Computed values

adsorbate-free Cu(111) surface, ordered monolayer of the amine C6H7N (R-NH2 → RNH2*, R = phenyl), 3.64 molecules per nm², 1 per cell by rev-vdW-DF2 (remark: this kind of calculation missed its lab check; such changes were mostly too negative) → work function change upon coating -1.77 eV